Compound	Space group	Case	Functional	Remark	Result
amorphous multicomponent oxide with In, Ga and Zn cations in a mole ratio of 2:1:3	-	O atom (bonded to 3 In and 1 Zn; 3.18 Å from the defect) at interstitial H (charge -1; as H on metal; nearest metals Zn at 1.6 Å, Zn at 1.9 Å, Zn at 2.1 Å, Zn at 2.3 Å and Zn at 3.0 Å)	HSE06 on r2SCAN geometries	such values missed their lab check; a learned potential made the glass; usually not the lowest form at this charge	quadrupole coupling C_Q of ¹⁷O 3.38 MHz
gas-phase reaction HfCpCl3 + HOSiH2OSiH2OH → Hf(OSiH2OSiH2OH)Cl3 + CpH	-	second reactant: a molecular model of a pair of neighbouring silanols; surface modeled: silica	ωB97X-D3(BJ)	the new group bends back onto the metal, which a surface may not allow	Hf-O distance (new bond in the first product) 1.93 Å; Hf-O Mayer bond order (new bond in the first product) 1.04; Hirshfeld charge on the Hf in the first product 0.69 e
HF2⁻-induced splitting of Al(OH)2(H2O)-NHAl(OH)2(H2O) (AlN model cluster) at its Al–N bond under aqueous conditions	-	explicit solvation by 3 further H2O, 1 mol dm⁻³ etchant, mechanism in which the metal first coordinates the new ligand	DLPNO-CCSD(T)/CBS//B3LYP-D4 plus ωB97M-V/SMD solvation	this method missed its lab check; includes the metal's uptake of water; the metal may hold too few waters; forms with a further bridge, which can be much lower, were left out	Gibbs energy of the product complex relative to the separated reactants (25 °C) -108.7 kJ/mol
HF adsorbed on Ge(110), with one H on each top Ge atom	-	coverage 0.74 per nm², intact	r2SCAN+rVV10	not checked against measurements	adsorption energy (negative if bound) -0.16 eV
bare Ir(111)	-	surface Ir atom (bonded to 9 Ir, and to Cl of the adsorbate; level with the adsorbate-free surface's top heavy atom; one of 6 alike) beside the adsorbed product of the step TiCl3* → TiCl2* + Cl* (earlier: TiCl4 dissociates at its bond to Cl), coverage 0.98 per nm²	r2SCAN ΔSCF on r2SCAN+rVV10 geometries	its lab check passed, but had no case like this; the product may have lower forms	core-level Ir 4f7/2 binding energy (from the Fermi level, calibrated to one measured line) 60.46 eV; core-level Ir 4f7/2 binding-energy shift (relative to the substrate's own line) -0.35 eV; initial-state part of the Ir 4f7/2 shift (relative to the substrate's own line) -0.35 eV; final-state (screening) part of the Ir 4f7/2 shift (relative to the substrate's own line) 0.00 eV
4H-SiC:Ga (P63mc, [Ga] = 1.0×10²¹ cm⁻³, 2.08% of Si sites)	-	neutral dopant in a periodic supercell, hexagonal site with 4 C neighbors, undoped r2SCAN lattice parameters, 3m site symmetry, without SOC	TASK on r2SCAN geometries	not checked against measurements; another form is close in energy, and other methods may prefer it	band velocity relative to the undoped band's (corrected for the array's band folding, at the Fermi surface) 0.90; spectral weight kept by the unfolded band (at the Fermi surface) 85 %; share of the band on Ga (at the Fermi surface) 3.8 %; share of the band on the replaced atom before doping (at the Fermi surface) 0.5 %
amorphous InGaZnO4	-	Ga atom (bonded to 4 O; 3.98 Å from the defect) at an O vacancy holding one H (charge +1; as H on metal; the missing O was bonded to 2 In and 1 Ga; nearest metals Ga at 1.9 Å, In at 2.1 Å, In at 2.7 Å, In at 3.5 Å and In at 3.6 Å)	r²SCAN	such values missed their lab check; a learned potential made the glass	quadrupole coupling C_Q of ⁷¹Ga -11.7 MHz; field-gradient asymmetry η 0.65
amorphous multicomponent oxide with In, Ga and Zn cations in a mole ratio of 2:2:1	-	O atom (bonded to 3 In and 1 Ga at 1.88 to 2.48 Å), quenched, defect-free, sample ID 5	HSE06 on r2SCAN geometries	such values missed their lab check; a learned potential made the glass	quadrupole coupling C_Q of ¹⁷O -3.80 MHz
reaction Al(CH3CH(CH2)CH3)(iPr-amd)* → Al(iPr-amd)* + CH3CH(CH2)CH3* on Al-terminated θ-CuAl2(001)	-	iPr-amd: N,N'-diisopropylacetamidinate	harmonic transition-state theory on r2SCAN+rVV10//rev-vdW-DF2	the same calculation in rev-vdW-DF2 missed its lab check on barriers; the saddle has no imaginary mode on a rigid slab	log10 of the forward rate constant in s⁻¹ (200 °C) 6.8; log10 of the forward rate constant in s⁻¹ (300 °C) 7.9; log10 of the forward rate constant in s⁻¹ (400 °C) 8.7; log10 of the backward rate constant in s⁻¹ (300 °C, per site at unit coverages) 8.7
ruthenium monosilicide	Pm-3m	Si_Ru-V_Ru pair	r²SCAN	this method missed its lab check on diffusion in compounds; may depend on the cell's size	effective formation energy (stoichiometric crystal at 300 °C) 3.01 eV
gaseous AsH2⁻	-	singlet, anion of: arsenic dihydride	ωB97X-D3(BJ)	-	Hirshfeld charge on the As atom -0.78 e; Hirshfeld charge on each H atom -0.11 e
amorphous In-Ga oxide (In:Ga = 1:5)	-	Ga atom (bonded to 4 O; 3.89 Å from the defect) at an O vacancy holding one H (charge +1; as H on metal; the missing O was bonded to 3 Ga; nearest metals Ga at 2.0 Å, Ga at 2.2 Å, Ga at 2.7 Å, Ga at 3.0 Å and Ga at 3.3 Å)	HSE06 on r2SCAN geometries	such values missed their lab check; a learned potential made the glass; includes a lasting rearrangement of the glass	quadrupole coupling C_Q of ⁷¹Ga 19.5 MHz
Cl atom transfer from adsorbed SiClCH3 to the Si-terminated Mo3Si(110) surface, leaving SiCH3*	-	-	rev-vdW-DF2	-	Si-Cl distance in the transition state (breaking bond) 2.85 Å; magnitude of the transition state's imaginary frequency (rigid slab) 148 cm-1; net Bader charge on the adsorbate in the transition state -0.39 e; zero-point correction to the forward barrier -0.02 eV
*CH3C(CH)NH2 → *CH3C(C)NH2 + *H over Co(0001)	-	-	optB88-vdW//rev-vdW-DF2	not checked against measurements	reaction energy (each species adsorbed separately) -0.08 eV
SrSnO3 in its perovskite form	-	monodomain (001) epilayer at 0 K, +2% equibiaxial strain, Pnma, pseudocubic a ≤ b, fixed-strain boundary conditions	LDA	not checked against measurements	permittivity between fields of ±1 MV/cm (normal to the film) 15.9; polarization induced by 1 MV/cm (normal to the film) 1.32 μC/cm²; energy density stored at 1 MV/cm (normal to the film) 0.65 J/cm³
fluorinated (0001) surface of α-Al2O3 with a bridging F density of 15.3 nm⁻²	-	surface F atom (bonded to O of the adsorbate; 1.4 Å above the adsorbate-free surface's top heavy atom) beside reacted atomic O (turned into FO (with F from the slab, on Al)), surface coverage 0.73 nm⁻²	r2SCAN on r2SCAN+rVV10 geometries	other products may be lower; less sure, as electrons probably drifted into a level that the hole pulls down	Bader charge of F (with the core hole, counting its charge) 0.26 e
the reaction CH3* → CH2* + H* on Al/Ni-terminated NiAl(110) precovered with 5.3 CH3 per nm²	-	0.94 nm² cell	harmonic transition-state theory on r2SCAN+rVV10//rev-vdW-DF2	the same calculation in rev-vdW-DF2 missed its lab check on clean surfaces' barriers	log10 of the forward rate constant in s⁻¹ (200 °C) 5.1; log10 of the forward rate constant in s⁻¹ (300 °C) 6.4; log10 of the forward rate constant in s⁻¹ (400 °C) 7.4; log10 of the backward rate constant in s⁻¹ (300 °C, per site at unit coverages) 8.1
initially bare Al(110), after adsorbing 4.4 I per nm²	-	removal of one surface atom as AlI(g), 0.90 nm² cell	rev-vdW-DF2//r2SCAN+rVV10	not checked against measurements; an upper bound	removal energy (at the easiest site found, with any ligands taken from the surface) 2.37 eV
a-SiO2, surface OH number density = 4.1 per nm²	-	etch step (*O)2SiF2 + HF(g) + H2O(g) → (*O)SiF3 + *OH + H2O(g) (HF breaking the Si-O back bond, with H2O as the proton's relay; once the site has reacted with 1 HF), one Si at the site coordinated before the step to F at 1.57 and 1.58 Å and O at 1.59 and 1.61 Å, 1.45 nm² simulation cell	r2SCAN+rVV10	not checked against measurements; one patch of a glass that a learned potential made; one site of one small amorphous model; the surface is metastable, as it has a lower form	co-adsorption energy of both molecules before reaction (negative if bound) -1.42 eV; reaction energy (from the separated reactants to the separated products) -0.66 eV; reaction energy (from the separated reactants to the adsorbed products, before desorption) -1.20 eV; desorption energy of the gaseous product 0.53 eV
GeAsSe	Pnna	C_i center	HSE06	a lower state may be missing; this method missed its lab check	transition level above valence band (+1/0) 0.96 eV; transition level below conduction band (+1/0) 1.35 eV; transition level above valence band (0/-2) 1.80 eV; transition level below conduction band (0/-2) 0.51 eV
CHCHCHCHCHCH adsorbed on W(110)	-	-	r2SCAN+rVV10//rev-vdW-DF2	the same calculation in rev-vdW-DF2 missed its lab check	formation energy (against CH4(g) and H2(g)) 3.68 eV
gas-phase reaction PF3 → PF2 + F	-	-	a collision-limit estimate on CCSD(T)//PBE0-D3(BJ)	not checked against measurements	log10 of an upper bound on the high-pressure rate constant in s⁻¹ (200 °C) -42.6; log10 of an upper bound on the high-pressure rate constant in s⁻¹ (300 °C) -32.0; log10 of an upper bound on the high-pressure rate constant in s⁻¹ (400 °C) -24.7
clean Si(100)-p(2×2) with buckled dimers	-	C atom (bonded to 2 H, N and C; one of 2 alike) of intact adsorbed SiH3(NEt2), surface coverage 0.85 nm⁻²	PBEsol ΔSCF on r2SCAN+rVV10 geometries	its lab check passed, but had no case like this; at best metastable, as a reacted form is lower	core-level C 1s binding energy (from the vacuum level of the adsorbate-free surface, calibrated to one measured line) 290.91 eV
adsorbed-state conversion of Ti(NH2)Cl3 into Ti(HCl)(NH)Cl2 on (100)-oriented TiN with nitrogen/titanium surface termination	-	-	rev-vdW-DF2	this method puts whole depositions too far uphill	reaction energy (each species adsorbed separately) 2.42 eV